Calculated properties

Task: estimate the PBEsol result for orthorhombic PbS₂ (lead disulfide) (space group Pnnm).
Answer: volume 27.3 Å³/atom

Task: estimate the PBEsol result for trigonal CNNb₂Ta₂ (space group P3m1) ((11-20) in-plane biaxial strain of +2%).
Answer: N(E) within ~0.2 eV of EF 0.386 states/eV per atom, strain-induced change in total energy 16.59 meV per atom and mean in-plane stress (negative in compression) 9.610 GPa